an extra Ag atom in amorphous SiO2, charge +2, Fermi level at mid-gap, mean over cells' lowest sites
functional: HSE06 on r2SCAN geometries
remark: not checked against measurements; a learned potential made the glass; an electronic state is unsure
solution energy referenced to the isolated Ag atom: 3.54 eV

monoclinic HfO2, F_O–F_i center, net charge 0, at the O lattice position having 3 Hf atoms 2.04 to 2.14 Å away
functional: r2SCAN meta-GGA
net atomic charge from Bader analysis for one Hf atom 1.9 Å from the center of the defect: 2.69 e
net atomic charge from Bader analysis for one Hf atom 2.1 Å from the center of the defect: 2.68 e
net atomic charge from Bader analysis for one O atom 2.5 Å from the center of the defect: -1.35 e
net atomic charge from Bader analysis for one Hf atom 2.6 Å from the center of the defect: 2.65 e
net atomic charge from Bader analysis for one O atom 2.7 Å from the center of the defect: -1.28 e
mean Bader charge on 2 O atoms at 2.8 Å from the defect centre: -1.29 e